* orthorhombic LaYPdAu (space group Amm2, no. 38): r²SCAN average atomic basin volume of lanthanum from Bader analysis 22.6 Å^3, average atomic basin volume of yttrium from Bader analysis 17.2 Å^3, average atomic basin volume of palladium from Bader analysis 29.2 Å^3, average atomic basin volume of gold from Bader analysis 30.8 Å^3
* Mg2ZrFe9 (space group R-3m): r²SCAN average atomic basin volume of magnesium from Bader analysis 5.9 Å^3, average atomic basin volume of zirconium from Bader analysis 14.8 Å^3, average atomic basin volume of iron from Bader analysis 15.8 Å^3
* double perovskite NiMnSc2O6: r²SCAN+U average atomic basin volume of nickel from Bader analysis 8.2 Å^3, average atomic basin volume of manganese from Bader analysis 6.5 Å^3, average atomic basin volume of scandium from Bader analysis 8.4 Å^3, average atomic basin volume of oxygen from Bader analysis 11.2 Å^3
* monoclinic Cu2HfTeS2 (space group C2/m, no. 12): r²SCAN average atomic basin volume of copper from Bader analysis 13.9 Å^3, average atomic basin volume of hafnium from Bader analysis 13.4 Å^3, average atomic basin volume of tellurium from Bader analysis 33.0 Å^3, average atomic basin volume of sulfur from Bader analysis 28.9 Å^3